Formula	Space group	Case	Theory	Remark	Result
BiCl6Y	R3	-	Meep, on r2SCAN with the gap of HSE06	-	wire-grid polarisation extinction ratio for 193 nm light 39.2 dB; wire-grid polarizer transmittance at 193 nm 28 %
HfTiVO6	P42nm	-	Meep, on r2SCAN+U with the gap of HSE06	-	wire-grid polarisation extinction ratio for 193 nm light 39.0 dB; wire-grid polarizer transmittance at 193 nm 28 %
iron germanium sulfide	P-42m	gap: HSE06, wavelength: 193, period: 100, width: 30, height: 150	an index that was given by hand	with an index that was given by hand	wire-grid polarisation extinction ratio for 193 nm light 56.4 dB; wire-grid polarizer transmittance at 193 nm 28 %; 193 nm refractive index (RI) of the film 2.21; film extinction coefficient at 193 nm 1.19
pyroxmangite (manganese metasilicate)	-	-	Meep, on r2SCAN+U with the gap of HSE06	-	wire-grid polarisation extinction ratio for 193 nm light 3.1 dB; wire-grid polarizer transmittance at 193 nm 79 %
O6Sc2W	P321	gap: HSE06, wavelength: 193, period: 100, width: 30, height: 150	Meep, on r2SCAN with the gap of HSE06	-	wire-grid polarisation extinction ratio for 193 nm light 37.5 dB; wire-grid polarizer transmittance at 193 nm 26 %
S2Se12Si7	Ibam	-	Meep, on r2SCAN with the gap of HSE06	-	wire-grid polarisation extinction ratio for 193 nm light 31.4 dB; wire-grid polarizer transmittance at 193 nm 27 %
Ba4Ge2N6Sr	Cc	gap: HSE06, wavelength: 193, period: 100, width: 30, height: 150	Meep, on r2SCAN with the gap of HSE06	-	wire-grid polarisation extinction ratio for 193 nm light 43.7 dB; wire-grid polarizer transmittance at 193 nm 27 %
Ir2NiSr2	Immm	-	Meep, on r2SCAN	-	wire-grid polarisation extinction ratio for 193 nm light 11.8 dB; wire-grid polarizer transmittance at 193 nm 24 %
Ca3Gd4NaNbO28Ta4Ti3	P2/m	-	Meep, on r2SCAN with the gap of HSE06	-	wire-grid polarisation extinction ratio for 193 nm light 43.4 dB; wire-grid polarizer transmittance at 193 nm 27 %
ordered Sn0.125Ge0.875Te	R3m	-	Meep, on r2SCAN+rVV10 with the gap of HSE06	-	wire-grid polarisation extinction ratio for 193 nm light 14.4 dB; wire-grid polarizer transmittance at 193 nm 30 %
Cu3GeS4	P-43m	-	Meep, on r2SCAN+rVV10	-	wire-grid polarisation extinction ratio for 193 nm light 35.6 dB; wire-grid polarizer transmittance at 193 nm 26 %
SiN2	Pa-3	-	Meep, on r2SCAN with the gap of HSE06	-	wire-grid polarisation extinction ratio for 193 nm light 0.0 dB; wire-grid polarizer transmittance at 193 nm 95 %
BiZn4Sb7O16	P1	-	Meep, on r2SCAN+rVV10 with the gap of HSE06	-	wire-grid polarisation extinction ratio for 193 nm light 40.7 dB; wire-grid polarizer transmittance at 193 nm 29 %
As4Hg3O8	P2/c	-	Meep, on r2SCAN+rVV10 with the gap of HSE06	-	wire-grid polarisation extinction ratio for 193 nm light 33.1 dB; wire-grid polarizer transmittance at 193 nm 30 %